With r2SCAN with spin-orbit coupling, we obtain for CuCs2Sb (Cmcm) a spin splitting at the valence edge in r2SCAN of 0.000 meV, a Rashba coefficient of the valence edge in r2SCAN of 0.00 eV Å, a spin splitting at the conduction edge in r2SCAN of 0.000 meV, a Rashba coefficient of the conduction edge in r2SCAN of 0.00 eV Å and a valley splitting of the valence edge in r2SCAN of 0.000 meV.
With PBE, we obtain for Li3PS4 (Pmn21) a density of 1.87 g/cm³, an energy above competing phases of -29 meV/atom and a cohesive energy of 3.52 eV/atom.
With r2SCAN, we obtain for CuLi2N (P63/mmc) a volume of 8.9 Å³ per atom.
Calculations on AlMnI5 (C2/c) with r2SCAN+U+rVV10 yield a spin polarisation of a current along its best direction of 0.0 %, a largest altermagnetic splitting of 0.00 eV, a mean altermagnetic splitting of 0.000 eV and a lead of the best altermagnetic order over the best other of -0.3 meV per magnetic atom.
Calculations on Bi2HfCs2 (Ibam) with r2SCAN+rVV10 yield a magnetic moment of 0.00 μB per atom.
With r2SCAN+U, we obtain for CoSi2O5 (Cccm) a density of 2.77 g/cm³ and an energy above competing phases of 35 meV/atom.
With r2SCAN, we obtain for CoFeTiSi (P4/nmm) a volume of 11.4 Å³ per atom.
With r2SCAN, we obtain for AgCuCs2H4 (C2) a density of 4.35 g/cm³, an energy above competing phases of -4 meV/atom and a cohesive energy of 2.35 eV/atom.